## Li₃ScTi₄Co₂Ni₃Ge₅ (space group C2)
DFT-HSE06 results
calculated lowest direct bandgap: 1.29 eV

## BaPbGe (space group Pnma)
DFT-r2SCAN results
volume per atom: 35 Å³/atom